[PBE] Pb₆S₃Se₂Te(100) in C2/m, t_film = 19.2 Å: ionisation energy = 4.25 eV